Simulation summary

With r²SCAN, we obtain for Ta3LaBa4O12 (Im-3m) a Ta 5d orbital occupancy per atom of 2.6, a barycentre of the filled part of the Ta 5d band referenced to the Fermi energy of -6.21 eV, an O 2p orbital occupancy per atom of 5.0 and a barycentre of the filled part of the O 2p band referenced to the Fermi energy of -5.92 eV.
With r2SCAN+U, we obtain for V2Mn3Co3O16 (P1) an elastic modulus c11 of 273 GPa, an elastic modulus c12 of 79.8 GPa, an elastic modulus c13 of 76.9 GPa, an elastic modulus c22 of 280 GPa, an elastic modulus c23 of 79.4 GPa and an elastic modulus c33 of 213 GPa.
With r²SCAN, we obtain for Al2GaPtSc3Ge2 (Amm2) a Sc 3d PDOS at E_F (states/eV/Sc atom) of 0.77, a Pt 5d PDOS at E_F (states/eV/Pt atom) of 0.31, a Ga 4s PDOS at E_F (states/eV/Ga atom) of 0.075, a Ga 4p PDOS at E_F (states/eV/Ga atom) of 0.27, an Al 3p PDOS at E_F (states/eV/Al atom) of 0.24 and a Ge 4s PDOS at E_F (states/eV/Ge atom) of 0.032.
With r2SCAN+U, we obtain for BaPu2O4 (Fd-3m) a Bader volume averaged over Ba sites of 29.4 Å3, a Bader volume averaged over Pu sites of 19.3 Å3 and a Bader volume averaged over O sites of 16.9 Å3.